First-principles data

PET-MAD, harmonic (on a structure that the potential relaxed and DFT didn't) gives LaTcRh2Si2 [Cmmm, #65] a lowest optical phonon at Γ (negative if imaginary) by a learned potential of 75 cm⁻¹, a highest phonon at Γ without the LO shift by a learned potential of 417 cm⁻¹, a lowest phonon among the waves that double the cell (negative if imaginary) by a learned potential of -102 cm⁻¹, a most imaginary phonon (negative, or 0 if there is none) by a learned potential of -102 cm⁻¹ and a top of the phonon spectrum by a learned potential of 454 cm⁻¹.
r2SCAN gives ZrIrAl [P-62m, #189] a formation energy of -1.0 eV per atom.
vdW-DF3-opt2 predicts that BiSeI [P4/nmm] has a magnetic moment of 0.0 μB per atom.
r2SCAN predicts that Ce2PtSi3 [P6/mmm] has a volume of 21 Å³ per atom.
r2SCAN+U+rVV10 gives LiWN2Cl4 [I-4] a calculated band gap of 0.8 eV.
r2SCAN+rVV10 gives KOsGe2 [R-3m, #166] a volume of 23 Å³ per atom.
r2SCAN predicts that FeCo5Ge6 [Cmmm, #65] has a volume of 14 Å³ per atom.
r2SCAN predicts that Na2In3 [P4/m, #83] has a formation energy of -0.2 eV per atom.